Fe10AlGa5 [No. 71] / DFT-LDA / net magnetization 1.17 Bohr magnetons per atom
Mg2CrTaN4 [P2/m], +1.5% uniaxial strain along [100] / TASK / net magnetization 0.00 Bohr magnetons per atom
Ga2CrTeO8 [No. 65] / SOGGA11 / net magnetization 0.17 Bohr magnetons per atom
FePt2Pd6 [No. 12], applied [001]–[010] shear of +1.5% / vdW-DF2 / net magnetization 0.54 Bohr magnetons per atom